Calculations on Sc2O2Se in P63/mmc with HSE06+SOC yield an intrinsic a-axis thermopower at 900 K of 228 μV K⁻¹ and a c-axis Seebeck coefficient αc (undoped, T = 900 K) of -1020 μV K⁻¹.
With DFT (r2SCAN), we obtain for La₆ZnIn₂ in P6̄2m a magnitude of CQ(In) of 324 MHz and a highest NQR transition frequency for In of 54.1 MHz.